Calculated properties

Calculations on Ca3CdF4Cl4 in Pm, No. 6 with r2SCAN+D3(BJ) yield an average bond length from Cd to its 7 closest atoms of 2.504 Å and an average bond length from Ca to its 7 closest atoms of 2.512 Å.

Calculations on BaCdSnO4 in Pmc21 with r2SCAN yield an average bond length from Cd to its 7 closest atoms of 2.519 Å.